PBEsol predicts that MgSnZnO3 [Cm] (at 8 GPa) has a lattice constant a of 11.29 Å, a lattice constant b of 3.168 Å, a lattice constant c of 4.754 Å, a density of 5.496 g/cm³, a mean distance to the nearest neighbour of 1.987 Å and a mean distance from the Sn site to its 4 nearest neighbours of 2.274 Å. Experiment gives MnHg (Pm-3m) a = 3.315 Å (CsCl type). PBE predicts that CsCl-type MnHg [Pm-3m] has a lattice constant a of 3.310 Å, a density of 11.71 g/cm³ and a mean distance to the nearest neighbour of 2.866 Å. PBE gives PbSi$_2$Ge$_3$ [C222] a lattice constant a of 5.838 Å, a lattice constant b of 17.53 Å, a lattice constant c of 5.890 Å, a density of 5.303 g/cm³ and a mean distance to the nearest neighbour of 2.495 Å. PBEsol gives Ni2CuAl3 [P4mm] (+0.8% uniaxial strain along [001]) a lattice constant a of 3.014 Å, a lattice constant c of 8.208 Å, a density of 5.834 g/cm³, a mean distance to the nearest neighbour of 2.449 Å, a shortest distance from Ni to its first shell of neighbours of 2.387 Å and a longest distance from Ni to its first shell of neighbours of 3.014 Å. PBE gives MgZn$_4$S$_5$ [R3m] (+1.5% biaxial strain in the (0001) plane) a lattice constant a of 3.941 Å, a lattice constant c of 47.22 Å, a density of 3.499 g/cm³, a mean distance to the nearest neighbour of 2.372 Å, a shortest distance from S to its first shell of neighbours of 2.358 Å and a longest distance from S to its first shell of neighbours of 2.474 Å. PBEsol gives ZrP$_2$S$_6$ [Fdd2] (+2.4% biaxial strain in the (100) plane) a lattice constant a of 7.666 Å, a lattice constant b of 11.80 Å, a lattice constant c of 22.36 Å, a density of 2.268 g/cm³, a mean distance to the nearest neighbour of 2.087 Å and a shortest distance from Zr to its first shell of neighbours of 2.554 Å. PBEsol gives Ti2NF2Cl [Pmmm] a lattice constant a of 3.032 Å, a lattice constant b of 3.895 Å, a lattice constant c of 6.706 Å, a density of 3.842 g/cm³, a mean distance to the nearest neighbour of 2.067 Å and a shortest distance from F to its first shell of neighbours of 1.962 Å. PBEsol predicts that SnGeSi [P3m1] has a lattice constant a of 4.142 Å, a lattice constant c of 20.55 Å, a density of 4.773 g/cm³ and a mean distance to the nearest neighbour of 2.487 Å.